Relaxed structures from a DFT study of Mn on Ga's site at the As core of the Lomer edge dislocation in GaAs (F-43m)

They can include metastable forms and reference structures, such as a clean host or a free molecule. Learned potentials proposed many of the starting structures, and made any amorphous part.

The defect in the dipole's cell (As280Ga279Mn, charge -1, net moment 5 μB), relaxed in r2SCAN:
560
Lattice="19.9079 -20.1493 -2.0116 19.9108 20.1493 1.9971 0 0 16.0337" pbc="T T T"
Ga 19.954 -17.998 -0.008
As 22.05 -16.561 -0.008
As 18.096 -16.485 0.002
Ga 24.435 -12.282 -0.009
Ga 20.445 -12.244 -0.006
Ga 16.546 -12.144 -0.006
Ga 12.631 -11.981 -0.007
As 26.513 -10.885 -0.01
As 18.532 -10.753 -0.006
As 22.458 -10.807 -0.008
As 10.615 -10.674 -0.004
As 14.638 -10.679 -0.006
Ga 8.63 -6.675 -0.003
Ga 12.597 -6.675 -0.005
Ga 16.499 -6.564 -0.006
Ga 20.372 -6.474 -0.008
Ga 24.387 -6.464 -0.009
Ga 28.482 -6.374 -0.011
Ga 32.578 -6.376 -0.011
As 10.614 -5.363 -0.004
As 6.724 -5.223 -0.003
As 14.504 -5.225 -0.005
As 18.357 -5.037 -0.007
As 22.322 -5.027 -0.008
As 26.365 -4.972 -0.01
As 34.68 -4.971 -0.012
As 30.529 -4.854 -0.012
Ga 9.399 -1.238 -0.004
Ga 11.833 -1.24 -0.004
Ga 5.554 -0.822 -0.002
Ga 15.678 -0.822 -0.006
Ga 1.547 -0.738 -0.001
Ga 19.694 -0.742 -0.007
Ga 23.733 -0.696 -0.009
Ga 37.32 -0.663 -0.014
Ga 27.845 -0.611 -0.011
Mn 33.371 -0.644 -0.011
Ga 32.253 2.661 1.936
As 19.545 -19.402 1.993
Ga 18.301 -15.083 2.004
Ga 22.259 -15.139 1.997
As 20.336 -13.662 2.001
As 24.348 -13.736 1.996
As 16.473 -13.521 1.998
Ga 18.532 -9.36 1.998
Ga 22.459 -9.363 1.996
Ga 26.505 -9.393 1.994
Ga 10.615 -9.332 2
Ga 14.627 -9.333 1.998
As 8.605 -8.016 2.001
As 12.623 -8.016 1.999
As 16.578 -7.933 1.998
As 20.472 -7.898 1.997
As 24.469 -7.926 1.995
As 28.513 -7.878 1.993
Ga 10.614 -4.03 2
Ga 6.841 -3.862 2.001
Ga 14.387 -3.863 1.999
Ga 18.163 -3.624 1.997
Ga 22.137 -3.594 1.996
Ga 26.24 -3.511 1.993
Ga 34.775 -3.52 2.009
Ga 30.573 -3.376 2.016
As 8.789 -2.512 2
As 12.439 -2.514 2.001
As 5.115 -2.214 2.002
As 16.111 -2.214 1.998
As 20.051 -2.148 1.997
As 24.065 -2.118 1.994
As 36.964 -2.112 1.98
As 28.243 -2.026 1.992
As 32.781 -2.049 2.005
Ga 8.183 1.909 2.002
Ga 13.049 1.909 1.999
Ga 4.056 2.1 2.004
Ga 17.18 2.097 1.997
Ga 21.194 2.146 1.996
Ga 25.133 2.205 1.993
Ga 35.962 2.231 1.979
Ga 28.79 2.694 1.996
As 10.617 3.105 2.001
As 6.243 3.468 2.002
As 14.993 3.465 1.999
As 19.098 3.583 1.997
As 23.069 3.637 1.996
As 26.765 3.94 1.997
As 34.278 3.923 1.989
As 30.534 4.28 1.996
Ga 8.602 7.718 2.001
Ga 12.634 7.717 2
Ga 16.709 7.865 1.998
Ga 20.701 7.9 1.997
Ga 24.594 8.009 1.995
Ga 28.511 8.17 1.994
As 10.617 9.24 2.001
As 14.63 9.263 1.999
As 18.687 9.335 1.998
As 22.608 9.398 1.996
As 26.502 9.471 1.995
Ga 24.639 13.588 1.995
Ga 16.749 13.688 1.999
Ga 20.763 13.679 1.997
As 18.813 15.125 1.998
As 22.78 15.112 1.996
Ga 19.941 -18.005 3.998
As 22.039 -16.565 3.999
As 18.068 -16.51 3.999
Ga 24.433 -12.283 4
Ga 20.444 -12.244 4.004
Ga 16.543 -12.144 4.001
Ga 12.631 -11.978 4.004
As 26.512 -10.886 3.998
As 18.531 -10.754 4.002
As 22.457 -10.808 4.001
As 10.615 -10.673 4.005
As 14.638 -10.676 4.004
Ga 8.63 -6.674 4.005
Ga 12.597 -6.674 4.003
Ga 16.498 -6.563 4.002
Ga 20.37 -6.474 4.001
Ga 24.385 -6.464 3.998
Ga 28.471 -6.388 4.004
Ga 32.579 -6.388 4.002
As 10.614 -5.362 4.004
As 6.725 -5.223 4.005
As 14.503 -5.224 4.003
As 18.356 -5.037 4.001
As 22.321 -5.027 4
As 26.363 -4.974 3.997
As 34.693 -4.993 4.004
As 30.516 -4.879 4.006
Ga 9.397 -1.238 4.004
Ga 11.831 -1.239 4.004
Ga 5.547 -0.822 4.006
Ga 15.679 -0.822 4.002
Ga 1.529 -0.741 4.005
Ga 19.695 -0.742 4.001
Ga 23.736 -0.698 3.998
Ga 33.198 -0.657 3.986
Ga 37.301 -0.697 3.984
Ga 27.834 -0.622 3.99
As 7.747 0.528 4.006
As 13.481 0.528 4.003
As 3.672 0.695 4.007
As 17.556 0.694 4.001
As 21.589 0.744 4
As 25.629 0.817 3.998
As 35.414 0.824 3.977
As 29.29 1.347 3.994
As 31.778 1.346 3.98
Ga 10.617 4.631 4.005
Ga 6.403 4.91 4.007
Ga 14.831 4.908 4.003
Ga 18.885 5.007 4.001
Ga 22.852 5.052 4
Ga 26.678 5.309 4.001
Ga 34.367 5.297 3.988
Ga 30.529 5.578 3.997
As 8.583 6.212 4.005
As 12.652 6.21 4.004
As 16.795 6.41 4.002
As 20.814 6.476 4.001
As 24.663 6.634 4.001
As 28.517 6.838 3.999
As 32.537 6.839 3.997
Ga 10.619 10.746 4.005
Ga 14.639 10.754 4.004
Ga 18.683 10.783 4.002
Ga 22.607 10.792 4
Ga 26.513 10.817 3.999
As 16.674 12.219 4.002
As 24.561 12.218 3.999
As 12.629 12.269 4.004
As 20.666 12.252 4.001
Ga 22.972 16.527 4.001
Ga 18.987 16.564 3.999
As 21.083 18.002 3.998
As 19.545 -19.404 6.005
Ga 18.288 -15.099 6.005
Ga 22.254 -15.142 6.004
As 20.326 -13.672 6.005
As 24.344 -13.739 6.003
As 16.474 -13.519 6.007
Ga 18.53 -9.36 6.006
Ga 22.459 -9.362 6.004
Ga 26.501 -9.398 6.004
Ga 10.614 -9.331 6.009
Ga 14.627 -9.331 6.007
As 8.605 -8.015 6.01
As 12.623 -8.015 6.008
As 16.578 -7.931 6.007
As 20.471 -7.899 6.005
As 24.468 -7.926 6.003
As 28.509 -7.886 6.005
Ga 10.614 -4.03 6.009
Ga 6.841 -3.862 6.009
Ga 14.386 -3.863 6.008
Ga 18.163 -3.624 6.005
Ga 22.136 -3.595 6.004
Ga 26.231 -3.519 6.001
Ga 34.821 -3.527 6
Ga 30.534 -3.373 6.002
As 8.79 -2.512 6.008
As 12.438 -2.513 6.009
As 5.116 -2.214 6.011
As 16.111 -2.214 6.006
As 20.051 -2.148 6.005
As 24.064 -2.118 6.003
As 36.981 -2.116 5.995
As 28.231 -2.023 6.001
As 32.821 -2.029 6.012
Ga 8.179 1.908 6.01
Ga 13.049 1.909 6.007
Ga 4.048 2.098 6.011
Ga 17.181 2.097 6.005
Ga 21.195 2.145 6.004
Ga 25.134 2.203 6.002
Ga 35.915 2.197 5.986
Ga 28.797 2.679 5.998
Ga 32.26 2.673 5.989
As 10.615 3.104 6.008
As 6.237 3.466 6.01
As 14.993 3.465 6.007
As 19.099 3.582 6.005
As 23.071 3.636 6.004
As 26.773 3.933 6.002
As 34.28 3.932 5.998
As 30.53 4.276 6
Ga 8.601 7.716 6.01
Ga 12.634 7.715 6.008
Ga 16.71 7.863 6.007
Ga 20.702 7.899 6.005
Ga 24.594 8.01 6.005
Ga 28.511 8.171 6.003
As 10.617 9.238 6.009
As 14.631 9.261 6.007
As 18.688 9.335 6.006
As 22.608 9.398 6.005
As 26.502 9.472 6.004
Ga 24.64 13.588 6.003
Ga 16.761 13.674 6.012
Ga 20.766 13.678 6.004
As 18.815 15.124 6.003
As 22.782 15.112 6.005
Ga 19.941 -18.005 8.012
As 22.039 -16.565 8.009
As 18.067 -16.51 8.011
Ga 24.431 -12.286 8.007
Ga 20.443 -12.245 8.006
Ga 16.543 -12.144 8.012
Ga 12.631 -11.978 8.011
As 26.51 -10.89 8.006
As 18.53 -10.754 8.01
As 22.456 -10.808 8.006
As 10.615 -10.673 8.012
As 14.638 -10.677 8.01
Ga 8.63 -6.674 8.014
Ga 12.597 -6.674 8.012
Ga 16.498 -6.563 8.011
Ga 20.37 -6.475 8.009
Ga 24.384 -6.466 8.007
Ga 28.471 -6.386 8.006
Ga 32.581 -6.387 8.005
As 10.614 -5.362 8.013
As 6.725 -5.223 8.014
As 14.503 -5.224 8.012
As 18.356 -5.037 8.01
As 22.321 -5.027 8.008
As 26.362 -4.975 8.007
As 34.691 -4.982 8.005
As 30.524 -4.866 8.005
Ga 9.396 -1.238 8.013
Ga 11.831 -1.239 8.013
Ga 5.546 -0.822 8.015
Ga 15.679 -0.822 8.01
Ga 1.529 -0.742 8.016
Ga 19.695 -0.743 8.01
Ga 23.735 -0.699 8.008
Ga 37.309 -0.701 8.003
Ga 27.83 -0.623 8.007
Ga 33.225 -0.626 8.004
As 7.746 0.528 8.014
As 13.481 0.528 8.011
As 3.671 0.694 8.016
As 17.556 0.694 8.009
As 21.59 0.744 8.009
As 25.628 0.817 8.008
As 35.422 0.821 8.003
As 29.285 1.346 8.006
As 31.772 1.346 8.005
Ga 10.616 4.63 8.013
Ga 6.4 4.908 8.014
Ga 14.832 4.907 8.011
Ga 18.886 5.006 8.01
Ga 22.853 5.051 8.009
Ga 26.682 5.304 8.007
Ga 34.371 5.3 8.005
Ga 30.529 5.573 8.006
As 8.581 6.209 8.013
As 12.652 6.208 8.012
As 16.796 6.408 8.01
As 20.815 6.474 8.009
As 24.666 6.631 8.008
As 28.519 6.835 8.007
As 32.537 6.837 8.005
Ga 10.617 10.74 8.015
Ga 14.642 10.749 8.013
Ga 18.687 10.778 8.012
Ga 22.607 10.793 8.008
Ga 26.513 10.818 8.008
As 16.679 12.211 8.014
As 24.561 12.218 8.008
As 12.63 12.262 8.015
As 20.666 12.252 8.009
Ga 22.974 16.526 8.009
Ga 19 16.555 8.009
As 21.085 18.002 8.008
As 19.545 -19.402 10.017
Ga 18.301 -15.084 10.007
Ga 22.259 -15.14 10.012
As 20.336 -13.663 10.009
As 24.348 -13.737 10.011
As 16.473 -13.521 10.016
Ga 18.531 -9.36 10.014
Ga 22.458 -9.363 10.011
Ga 26.501 -9.399 10.009
Ga 10.615 -9.332 10.017
Ga 14.626 -9.333 10.016
As 8.605 -8.017 10.018
As 12.623 -8.016 10.016
As 16.578 -7.933 10.015
As 20.472 -7.899 10.013
As 24.468 -7.928 10.011
As 28.509 -7.887 10.007
Ga 10.614 -4.03 10.017
Ga 6.841 -3.862 10.018
Ga 14.386 -3.863 10.016
Ga 18.163 -3.624 10.014
Ga 22.136 -3.595 10.013
Ga 26.231 -3.519 10.013
Ga 34.82 -3.527 10.009
Ga 30.534 -3.373 10.009
As 8.79 -2.512 10.017
As 12.438 -2.513 10.017
As 5.116 -2.214 10.02
As 16.111 -2.214 10.015
As 20.051 -2.148 10.014
As 24.064 -2.118 10.013
As 36.98 -2.116 10.011
As 28.231 -2.023 10.013
As 32.822 -2.028 9.997
Ga 8.179 1.908 10.019
Ga 13.049 1.909 10.015
Ga 4.048 2.098 10.021
Ga 17.181 2.097 10.014
Ga 21.195 2.145 10.014
Ga 25.134 2.204 10.015
Ga 35.915 2.197 10.021
Ga 28.797 2.68 10.015
Ga 32.26 2.673 10.022
As 10.615 3.103 10.017
As 6.237 3.466 10.019
As 14.993 3.465 10.016
As 19.1 3.582 10.014
As 23.071 3.636 10.014
As 26.773 3.933 10.011
As 34.28 3.932 10.011
As 30.53 4.276 10.011
Ga 8.6 7.713 10.017
Ga 12.634 7.712 10.016
Ga 16.711 7.861 10.015
Ga 20.704 7.897 10.013
Ga 24.595 8.01 10.01
Ga 28.511 8.17 10.01
As 10.616 9.234 10.017
As 14.631 9.257 10.016
As 18.69 9.33 10.015
As 22.608 9.398 10.012
As 26.503 9.471 10.011
Ga 24.64 13.588 10.012
Ga 16.761 13.676 10.016
Ga 20.767 13.676 10.014
As 18.817 15.123 10.014
As 22.781 15.113 10.013
Ga 19.954 -17.998 12.018
As 22.05 -16.561 12.016
As 18.096 -16.485 12.009
Ga 24.434 -12.283 12.016
Ga 20.445 -12.244 12.016
Ga 16.545 -12.144 12.019
Ga 12.631 -11.981 12.022
As 26.513 -10.886 12.015
As 18.532 -10.753 12.018
As 22.458 -10.808 12.016
As 10.615 -10.674 12.021
As 14.638 -10.679 12.019
Ga 8.63 -6.675 12.022
Ga 12.597 -6.675 12.02
Ga 16.498 -6.564 12.019
Ga 20.371 -6.475 12.017
Ga 24.384 -6.465 12.016
Ga 28.47 -6.389 12.008
Ga 32.579 -6.388 12.007
As 10.614 -5.363 12.021
As 6.725 -5.224 12.022
As 14.503 -5.225 12.02
As 18.356 -5.037 12.018
As 22.321 -5.027 12.017
As 26.362 -4.975 12.017
As 34.693 -4.994 12.005
As 30.516 -4.88 12.003
Ga 9.396 -1.238 12.021
Ga 11.831 -1.239 12.022
Ga 5.547 -0.822 12.024
Ga 15.679 -0.822 12.019
Ga 1.529 -0.74 12.028
Ga 19.695 -0.742 12.018
Ga 23.735 -0.698 12.019
Ga 33.198 -0.659 12.022
Ga 37.301 -0.697 12.023
Ga 27.833 -0.622 12.024
As 7.747 0.528 12.024
As 13.481 0.528 12.02
As 3.672 0.695 12.026
As 17.556 0.694 12.018
As 21.589 0.744 12.018
As 25.628 0.817 12.019
As 35.414 0.823 12.029
As 29.29 1.347 12.019
As 31.778 1.345 12.031
Ga 10.617 4.63 12.021
Ga 6.403 4.909 12.023
Ga 14.832 4.907 12.02
Ga 18.885 5.006 12.019
Ga 22.852 5.052 12.018
Ga 26.678 5.309 12.013
Ga 34.367 5.297 12.021
Ga 30.529 5.577 12.015
As 8.582 6.21 12.022
As 12.652 6.209 12.021
As 16.796 6.408 12.02
As 20.814 6.475 12.019
As 24.663 6.634 12.014
As 28.517 6.837 12.014
As 32.537 6.839 12.012
Ga 10.617 10.74 12.02
Ga 14.642 10.748 12.019
Ga 18.688 10.778 12.018
Ga 22.608 10.792 12.017
Ga 26.513 10.817 12.015
As 16.679 12.211 12.017
As 24.562 12.218 12.016
As 12.63 12.261 12.018
As 20.667 12.251 12.019
Ga 22.974 16.526 12.018
Ga 19 16.555 12.021
As 21.085 18.002 12.019
As 19.573 -19.398 14.022
Ga 18.301 -15.083 14.022
Ga 22.262 -15.138 14.021
As 20.337 -13.663 14.022
As 24.35 -13.735 14.02
As 16.476 -13.518 14.023
Ga 18.532 -9.36 14.023
Ga 22.46 -9.363 14.021
Ga 26.505 -9.393 14.02
Ga 10.614 -9.332 14.025
Ga 14.627 -9.334 14.024
As 8.605 -8.017 14.026
As 12.624 -8.017 14.024
As 16.579 -7.933 14.024
As 20.472 -7.899 14.022
As 24.469 -7.926 14.02
As 28.513 -7.878 14.02
Ga 10.614 -4.03 14.025
Ga 6.841 -3.862 14.026
Ga 14.387 -3.863 14.024
Ga 18.163 -3.624 14.022
Ga 22.137 -3.594 14.021
Ga 26.24 -3.511 14.021
Ga 34.773 -3.52 14
Ga 30.575 -3.377 13.993
As 8.789 -2.512 14.025
As 12.439 -2.514 14.025
As 5.115 -2.215 14.029
As 16.111 -2.214 14.023
As 20.051 -2.148 14.022
As 24.065 -2.118 14.022
As 36.964 -2.112 14.026
As 28.244 -2.027 14.021
As 32.781 -2.048 14.005
Ga 8.183 1.909 14.027
Ga 13.049 1.909 14.024
Ga 4.056 2.1 14.028
Ga 17.181 2.097 14.022
Ga 21.194 2.146 14.022
Ga 25.133 2.205 14.024
Ga 35.962 2.231 14.027
Ga 28.791 2.695 14.016
As 10.617 3.104 14.026
As 6.243 3.468 14.027
As 14.993 3.465 14.024
As 19.098 3.583 14.023
As 23.07 3.637 14.022
As 26.766 3.94 14.016
As 34.278 3.923 14.02
As 30.535 4.28 14.015
Ga 8.602 7.716 14.026
Ga 12.634 7.715 14.025
Ga 16.71 7.863 14.024
Ga 20.702 7.899 14.022
Ga 24.595 8.009 14.02
Ga 28.51 8.171 14.019
As 10.617 9.238 14.026
As 14.631 9.261 14.025
As 18.688 9.335 14.024
As 22.608 9.398 14.021
As 26.502 9.472 14.02
Ga 24.64 13.587 14.02
Ga 16.762 13.673 14.019
Ga 20.766 13.678 14.024
As 18.815 15.124 14.026
As 22.782 15.112 14.022
Ga 32.253 2.66 14.075
As 7.752 0.529 16.031
As 13.481 0.528 16.028
As 3.684 0.697 16.033
As 17.555 0.694 16.026
As 21.587 0.745 16.026
As 25.626 0.815 16.025
As 35.482 0.892 16.019
As 31.744 1.27 16.023
As 29.273 1.373 16.023
Ga 10.618 4.631 16.03
Ga 6.405 4.911 16.032
Ga 14.831 4.908 16.028
Ga 18.885 5.007 16.027
Ga 22.851 5.053 16.026
Ga 26.679 5.308 16.024
Ga 34.375 5.297 16.021
Ga 30.525 5.573 16.023
As 8.584 6.212 16.031
As 12.652 6.21 16.03
As 16.795 6.41 16.028
As 20.813 6.476 16.027
As 24.663 6.633 16.024
As 28.517 6.838 16.023
As 32.537 6.833 16.021
Ga 10.619 10.746 16.029
Ga 14.639 10.755 16.028
Ga 18.683 10.783 16.028
Ga 22.607 10.792 16.025
Ga 26.513 10.817 16.024
As 16.674 12.219 16.03
As 24.561 12.218 16.024
As 12.629 12.269 16.029
As 20.666 12.251 16.027
Ga 22.972 16.526 16.026
Ga 18.986 16.564 16.03
As 21.084 18.002 16.028
